Crystal & System & Functional & Remark & Energy of the oxygen vacancy filling reaction with half a molecule of N$_{2}$ (defect charge 0 unfilled and -1 filled, Fermi level at the conduction band minimum, negative if favoured) [eV] & Energy of the oxygen vacancy filling reaction with half a molecule of N$_{2}$ (defect charge +2 unfilled and -1 filled, Fermi level at the conduction band minimum, negative if favoured) [eV] \\
\hline
N_O in low-density a-InGaZnO$_{4}$ (4.75 g/cm³) & O site originally coordinated by two Ga at 1.83 and 1.85 Å and one Zn at 1.90 Å & HSE06 (relaxed in HSE06) & a learned potential made the glass; not checked against measurements, and a related check on crystals missed; one site in one model & 0.61 & -0.18 \\